Calculated properties

1. orthorhombic hafnium pentatelluride (HfTe5) (Cmcm, orthorhombic): PET-MAD-S 1.6+D3(BJ) (machine-learned potential) E_f -0.51 eV atom⁻¹
2. monoclinic K7Ag5Sb4O16 (P2, monoclinic): r²SCAN electron effective mass 0.47 m0
3. tetragonal Fe5Zn4Si (P4/mmm, tetragonal): HSE06 calculated band gap Eg 0.00 eV
4. SrPtCuZn (R3m): PET-OMat-S (machine-learned potential) V/N 22.1 Å^3/atom
5. rhombohedral CsNaHgBi (R3m, rhombohedral): r²SCAN crystallographic density Dx 5.689 g cm⁻³, average distance from each atom to its closest neighbor 3.342 Å, lattice parameter along the a axis 5.311 Å, unit cell dimension c 20.27 Å, average Hg-site bond length (6 nearest neighbors) 3.218 Å
6. tetragonal PbMg4S3Se2 (I4mm, tetragonal): PET-OMAD-S (machine-learned potential) V/N 21.4 Å^3/atom
7. Fe11Si5 (Pm-3m): PBEsol+SOC N(E) within ~0.4 eV of EF 0.812 states/eV per atom, maximum atom-resolved spin moment 2.554 μB, maximum on-site orbital magnetic moment (absolute value) 0.048 μB
8. hexagonal ZrScP4 (P6/mmm, hexagonal): PBEsol V/N 16.0 Å^3/atom
9. orthorhombic nitrogen oxychloride (NOCl) (Pnma, orthorhombic), under 1 GPa: r²SCANh calculated band gap Eg 2.55 eV
10. Rb2BaIrO4 (I-4m2), on the lattice of K2BaIrO4: PBEsol calculated band gap Eg 0.24 eV
11. fcc neptunium dihydride, (001) plane strained biaxially by +2.4%: HSE06 (remark: not the ground state; doubtful: the cells may be in different spin or electronic states, so their differences needn't come from the stated change) strain energy -4.614 meV atom⁻¹, average in-plane stress (tensile positive) 0.851 GPa
12. monoclinic Rh6AgCu (C2/m, monoclinic): HSE06 calculated band gap Eg 0.00 eV
13. triclinic CuAsN2 (P1, triclinic): PET-MAD-S 1.6 (machine-learned potential) V/N 11.7 Å^3/atom
14. monoclinic Mo2Ru7Co3 (Pm, monoclinic): r²SCAN V/N 13.1 Å^3/atom
15. tetragonal Hg2GeTe4 (I-4, tetragonal), (100) plane strained biaxially by -3%: MACE-MPA-0 (machine-learned potential) V/N 33.9 Å^3/atom
16. trigonal Ru5Pd2Si2Ge2 (P3m1, trigonal): PET-OMat-S (machine-learned potential) V/N 15.0 Å^3/atom